* Ag2CuPO4 in No. 1: r2SCAN+SOC (remark: The undoped crystal's own electrons and holes change the coefficient by 10 μV/K or more up to 10¹⁹ per cm³ at 600 K and up to 10²⁰ at 900 K, and the second set's often at heavier doping and lower temperature too. Those values, of which some even have their sign reversed, hang on the gap, and on giving electrons and holes the same relaxation time. r2SCAN usually makes a gap too narrow. HSE06 gives these bands a gap of 1.60 eV) undoped Seebeck coefficient with scattering by density of states (600 K) -592 μV/K, undoped Seebeck coefficient with scattering by density of states (900 K) -424 μV/K